Simulation summary

formula & space group & method & result \\
\hline
CH3N5 & P212121 & r²SCAN+rVV10 & electron effective mass m$_{e}$* along the b direction 1.0 m_e; effective mass of electrons along the crystallographic a axis 2.1 m_e \\
HfZrO4 & P21 & DFT-r2SCAN & electron effective mass m$_{e}$* along the b direction 1.7 m_e; m$_{e}$* (21° from [100]) 2.8 m_e; electron effective mass at 21° from the normal to the ab plane 4.4 m_e \\
KSr2AtO6 & R-3 & DFT-r2SCAN & electron eff. mass (ab plane) 0.93 m_e; electron effective mass along [001] 0.74 m_e \\
Ba2SI2 & R-3m & r²SCAN+rVV10 & electron eff. mass (ab plane) 0.59 m_e \\
NaMn(CO$_{3}$)(PO$_{4}$) & #4 & r²SCAN+U & electron effective mass m$_{e}$* along the b direction 0.87 m_e; effective mass of electrons along the crystallographic a axis 39 m_e \\
Ga$_{4}$Te$_{3}$ (gallium telluride) & #58 & r²SCAN+rVV10 & effective mass of electrons along the crystallographic a axis 0.16 m_e; electron effective mass m$_{e}$* along the b direction 0.33 m_e; electron effective mass along [001] 0.39 m_e \\
Li$_{2}$HgGeF$_{8}$ & #12 & DFT-r2SCAN & m$_{e}$* (2° from [100]) 0.46 m_e; electron effective mass at 2° from the normal to the ab plane 0.91 m_e; electron effective mass m$_{e}$* along the b direction 0.99 m_e \\
C$_{3}$H$_{6}$BiI$_{2}$NS$_{2}$ & #15 & r²SCAN+rVV10 & effective mass of electrons at an angle of 17° to the crystallographic c axis 0.97 m_e; CB effective mass m$_{e}$* at 17° from the a* direction 5.3 m_e; electron effective mass m$_{e}$* along the b direction 5.8 m_e \\
cesium hexachloroprotactinate(IV) (Cs$_{2}$PaCl$_{6}$) & #164 & r²SCAN+rVV10 & electron eff. mass (ab plane) 7.2 m_e \\
PdH$_{2}$Br$_{6}$ & #15 & r²SCAN+rVV10 & electron effective mass m$_{e}$* along the b direction 0.90 m_e; m$_{e}$* (13° from [100]) 0.95 m_e; electron effective mass at 13° from the normal to the ab plane 3.0 m_e \\
MgPdO$_{3}$ (magnesium palladium oxide) & #161 & DFT-r2SCAN & electron eff. mass (ab plane) 1.2 m_e; electron effective mass along [001] 2.2 m_e \\
NaCdInBr$_{6}$ (sodium cadmium indium bromide) & #149 & r²SCAN+rVV10 & electron eff. mass (ab plane) 0.43 m_e; electron effective mass along [001] 0.38 m_e \\
C$_{18}$H$_{18}$Cl$_{2}$O & #2 & r²SCAN+rVV10 & effective mass of electrons at an angle of 9° to the crystallographic b axis 1.6 m_e; electron m* at 10° relative to [10$\bar{1}$] 5.7 m_e; CB effective mass m$_{e}$* at 23° from the a* direction 12 m_e \\
CaCrF$_{5}$ (calcium chromium fluoride) & #15 & r²SCAN+U & electron effective mass along [001] 0.81 m_e; electron effective mass m$_{e}$* along the b direction 8.4 m_e \\
YOCl & R-3m & r²SCAN+rVV10 & electron eff. mass (ab plane) 0.86 m_e \\
lithium azide (LiN$_{3}$) & #12 & DFT-r2SCAN & effective mass of electrons at an angle of 4° to the crystallographic c axis 0.59 m_e; CB effective mass m$_{e}$* at 4° from the a* direction 2.9 m_e; electron effective mass m$_{e}$* along the b direction 6.3 m_e \\
Li$_{7}$Ba$_{2}$CuN$_{4}$ (lithium barium copper nitride) & #44 & DFT-r2SCAN & effective mass of electrons along the crystallographic a axis 0.30 m_e; electron effective mass m$_{e}$* along the b direction 0.67 m_e; electron effective mass along [001] 2.9 m_e \\
Y$_{3}$VO$_{7}$ (yttrium vanadium oxide) & #20 & DFT-r2SCAN & electron effective mass along [001] 1.1 m_e; electron effective mass m$_{e}$* along the b direction 2.9 m_e; effective mass of electrons along the crystallographic a axis 4.9 m_e \\
LaV3O9 & C2221 & DFT-r2SCAN & effective mass of electrons along the crystallographic a axis 4.4 m_e; electron effective mass m$_{e}$* along the b direction 5.2 m_e; electron effective mass along [001] 7.0 m_e \\
CsLiCeS$_{3}$ (cesium lithium cerium sulfide) & #11 & r²SCAN+rVV10 & electron effective mass m$_{e}$* along the b direction 28 m_e \\
CsB9H14 & P-1 & DFT-r2SCAN & m$_{e}$* (6° from [100]) 1.7 m_e; electron m* at 18° relative to [01$\bar{1}$] 6.1 m_e; electron m* at 13° relative to [011] 19 m_e \\
K$_{3}$IBrCl & #11 & r²SCAN+rVV10 & CB effective mass m$_{e}$* at 17° from the a* direction 0.39 m_e; electron effective mass m$_{e}$* along the b direction 0.41 m_e; effective mass of electrons at an angle of 17° to the crystallographic c axis 0.42 m_e \\
C9H8CuN4O3 & P-1 & r²SCAN+rVV10 & m$_{e}$* (8° from [100]) 20 m_e \\
NaFeN (sodium iron nitride) & #14 & DFT-r2SCAN & electron effective mass m$_{e}$* along the b direction 0.86 m_e; m$_{e}$* (2° from [100]) 1.2 m_e; electron effective mass at 2° from the normal to the ab plane 5.7 m_e \\
KHgAuSe$_{2}$ (potassium mercury gold selenide) & #13 & r²SCAN+rVV10 & electron m* at 2° relative to [101] 0.29 m_e; electron m* at 3° relative to [10$\bar{1}$] 0.59 m_e; electron effective mass m$_{e}$* along the b direction 1.7 m_e \\
TlTaOBr$_{4}$ & #5 & r²SCAN+rVV10 & electron effective mass along [001] 0.38 m_e; electron effective mass m$_{e}$* along the b direction 1.1 m_e \\
NH4SbCl6 & C2/c & r²SCAN+rVV10 & CB effective mass m$_{e}$* at 14° from the a* direction 1.6 m_e; effective mass of electrons at an angle of 14° to the crystallographic c axis 3.2 m_e; electron effective mass m$_{e}$* along the b direction 4.0 m_e \\
TlAsTe2 & R3m & r²SCAN+rVV10 & electron eff. mass (ab plane) 0.24 m_e; electron effective mass along [001] 0.13 m_e \\
CsLiReBr6 & P-31c & r²SCAN+rVV10 & electron eff. mass (ab plane) 6.7 m_e; electron effective mass along [001] 48 m_e \\
cesium tetrabromogallate (CsGaBr$_{4}$) & #62 & r²SCAN+rVV10 & electron effective mass m$_{e}$* along the b direction 0.37 m_e; electron effective mass along [001] 0.62 m_e; effective mass of electrons along the crystallographic a axis 1.5 m_e \\
C26H22MnN12 & P-1 & r²SCAN+rVV10 & electron m* at 4° relative to [1$\bar{1}$1] 3.1 m_e; effective mass of electrons at an angle of 10° to the crystallographic b axis 16 m_e; electron m* at 11° relative to [10$\bar{1}$] 48 m_e \\
MnTiO4 & I-4m2 & r²SCAN+U & electron eff. mass (ab plane) 0.23 m_e; electron effective mass along [001] 2.9 m_e \\